Computed values

crystal, symmetry, theory, computed energy gap [eV]
WCrPt6, Pmm2, HSE12s, 0.00